Calculated properties

Co4GeSi3 (R3) | DFT (PBE) | volume: 11.3 Å³ per atom
Tl14Fe2O9 (P3, #143) | DFT (r2SCAN) | largest spin moment on one atom: 3.950 μB
SrCd4S5 (R-3m, #166) | DFT (PBEsol) | formation energy: -0.84 eV per atom
ZrSnO4 (P-3m1, #164), biaxially strained by +1.5% in the (0001) plane | DFT-LDA | volume: 13.5 Å³ per atom